First-principles data

* Si(111), with one H on each top Si atom, after adsorbing 5.2 HF per nm², 1.15 nm² cell: r²SCAN+rVV10 (remark: a rebuilt layer, which a real surface needn't reach; from a provisional projection) mean ICOHP before the modification step for the back bonds to silicon that remain intact, at a lifted surface silicon atom bonded to 3 of the added fluorine atoms -5.55 eV, ICOHP_avg of the unbroken back bonds to Si following modification (raised surface Si bearing 3 added F) -6.05 eV